Simulation summary

Calculations on C10H10O2S2 (C2/c) (+1.5% biaxial strain in the (010) plane) with HSE06+D3 yield a calculated band gap of 4.70 eV.
With DFT (PBEsol), we obtain for Cs2SI2Br4 (I4/mmm) (remark: without LO-TO splitting) a top zone-centre optical mode of 290 cm-1.
Calculations on magnesium orthogermanate (Fd-3m) (at 10 GPa) with DD-RSH-CAM yield a calculated band gap of 7.74 eV. In the lab, Mg2GeO4 (spinel, Fd-3m) shows an optical gap of 5.1 eV (film, spectroscopic ellipsometry).
Calculations on InGaS2 (P3m1) with HSE06+D3 yield a crystallographic density D_x of 4.251 g/cm3, a mean distance to the closest neighbouring atom of 2.425 angstrom, a lattice parameter a of 3.716 angstrom, a unit-cell parameter c of 16.25 angstrom and a ⟨d⟩ from the S site to its 3 NNs of 2.425 angstrom.